Computed values

With HISS, we obtain for H_i⁰ in Ti3IrO (space group I4/mcm) (30-atom simulation cell) a density of states within about 0.4 eV of the Fermi energy of 0.476 states/eV per atom.
With HSE06, we obtain for S_O (site 5 of 5) in H2CuSeO5 (space group P-1) (1 of 20 replaced) a calculated occupied-unoccupied gap of 3.089 eV, a M_tot per cell of 4 Bohr magnetons and a largest local spin magnetic moment μ_spin of 0.805 Bohr magnetons.
With HSE06, we obtain for the TiV5 (110) surface (space group C2/m) (film thickness 14.5 Å) a work function Φ of 3.8 eV.
Calculations on the NaAgIn2Te4 (100) surface (space group I-42m) (film thickness 9.6 Å) with r²SCAN yield a surface formation energy of 0.5 J/m^2.
Calculations on Sb_P in CrPS4 (chromium thiophosphate) (space group C2/m) (1 of 6 replaced) with r2SCAN+rVV10 yield a unit-cell edge length a of 11.04 Å, a lattice parameter b of 7.281 Å, a c lattice constant of 6.167 Å, a mean distance between the dopant and its 4 nearest neighbours of 2.348 Å and a per-atom volume change ΔV/V0 of 1.972 %.
Calculations on a neutral As vacancy in SrAs (space group Immm) (32-atom cell) with PBE0 (remark: doubtful) yield a calculated widest band gap in the vicinity of the Fermi level of 0.721 eV, a calculated occupied-unoccupied gap of 0.721 eV and a M_tot per cell of 1 Bohr magnetons.
With r²SCAN, we obtain for P_N in Mn6CN2 (space group P-31m) (1 of 6 replaced) a substitution energy E_sub of 1.3 eV.
With r2SCAN+rVV10+SOC, we obtain for Nb_Ta in Ta3W2Mo3 (space group R-3m) (1 of 12 replaced) a substitution energy E_sub of 0.2 eV.
Calculations on V_Ge⁰ (9-fold site) in Y5Ge3 (space group Fmmm) (32-atom simulation cell) with GGA-PBEsol yield a density of states within about 0.4 eV of the Fermi energy of 1.106 states/eV per atom.
With HSE06, we obtain for a (10-10) film of Na3Ba3AsSb2 (about 7 Å thick (on the ordered crystal's own axes)) an ionisation energy of 3.1 eV.
Calculations on the Ti6CuTe2 (10-10) surface (space group P-62m) (film thickness 6.1 Å) with LDA yield a calculated bandgap of 0.0 eV.
With r²SCAN, we obtain for S_I in TlBr2I (space group P63/mmc) (1 of 8 replaced) a unit-cell edge length a of 5.189 Å, a c lattice constant of 16.27 Å, a mean distance between the dopant and its 2 nearest neighbours of 2.434 Å and a per-atom volume change ΔV/V0 of -4.540 %.
Calculations on TiTaNi2Si2 (space group Amm2) with PET-OMat-S (machine-learned potential) yield a volume of 14 Å³ per atom.
With HISS, we obtain for the Pb2CdSeTe2 (11-20) surface (space group P3m1) (film thickness 10.9 Å) an ionisation energy of 5.4 eV.
With r²SCAN, we obtain for the YSeO3F (010) surface (space group P21/m) (film thickness 3.5 Å) an ionisation energy of 6.6 eV.
With PET-OMat-S (machine-learned potential), we obtain for the (110) surface of Pd8Zn2Sb (space group C2/m) (3.9 Å film) a surface formation energy of 1.4 J/m^2.
Calculations on As_Si in akimotoite (magnesium metasilicate) (space group R-3) (1 of 8 replaced) with PBEsol+U yield a M_tot per cell of 1 Bohr magnetons and a largest local spin magnetic moment μ_spin of 0.243 Bohr magnetons.
Calculations on the (100) surface of AuAsO3 (space group C2/m) (9.7 Å film) with HSE06 yield an ionisation energy of 6.2 eV.
With r²SCAN, we obtain for Mn5Os (space group P1) a unit-cell edge length a of 2.562 Å, a lattice parameter b of 4.751 Å, a c lattice constant of 5.882 Å, a volumetric mass density of 11.58 g/cc and an average nearest-neighbor distance around Os (CN = 12) of 2.541 Å.
Calculations on a (110) film of Mg2Sc3Ni2 (about 11 Å thick (on the ordered crystal's own axes)) with GGA-PBEsol yield a density of states within about 0.2 eV of the Fermi energy of 1.046 states/eV per atom, a spin polarization around the Fermi energy of 11.07 % and a largest local spin magnetic moment μ_spin of 0.328 Bohr magnetons.
Calculations on a (0001) thin film of Rh2Pd3 (around 11 Å thick, {111} surface in the parent cubic setting, substitutional Cu on the outermost Rh sites) with GGA-PBEsol yield a density of states within about 0.2 eV of the Fermi energy of 1.146 states/eV per atom.
With GGA-PBEsol, we obtain for MgGa2SnAs4 (space group I-42m) a B0 of 60 GPa.
Calculations on the BaPd2Ga (10-10) surface (space group P63/mmc) (film thickness 11.4 Å) with HSE06 yield a density of states within about 0.2 eV of the Fermi energy of 0.557 states/eV per atom.
Calculations on the Na4UO5 (001) surface (space group I4/m) (film thickness 4.6 Å) with HISS+SOC yield an EA of 1.1 eV.
With HSE06, we obtain for the (100) surface of Ru6Pt (space group C2/m) (13.3 Å film) a calculated bandgap of 0.0 eV.
With r²SCAN, we obtain for BaHBrCl (space group Pm) a mean shortest distance from Br to any other atom of 3.044 Å and a mean shortest distance from Cl to any other atom of 3.004 Å.
With r²SCAN, we obtain for the (100) surface of Ba2SrAg (space group Pnma) (4.2 Å film) a surface formation energy of 0.4 J/m^2.
With MACE-MPA-0 (machine-learned potential), we obtain for Nb5V2CN6 (space group P3m1) an enthalpy of formation of -0.9 eV/atom.
Calculations on a 2D sheet of SnAsTe3 with r²SCAN yield a unit-cell edge length a of 4.132 Å and a vertical height h between the lowest and highest atoms of 7.136 Å.
Calculations on Ag_Pt⁰ in MgPtPdAg (space group Pmmm) (pure-element reservoirs, 32-atom supercell) with LDA (remark: doubtful: it includes the strain energy of another functional's geometry) yield an E_form of 0.1 eV.
With HSE03, we obtain for the Zr2Ag3 (110) surface (space group I4/mmm) (film thickness 9.5 Å) a work function Φ of 4.0 eV.
With GGA-PBEsol, we obtain for Mg2Ga (space group P63/mmc) a density of states within about 0.4 eV of the Fermi energy of 0.403 states/eV per atom.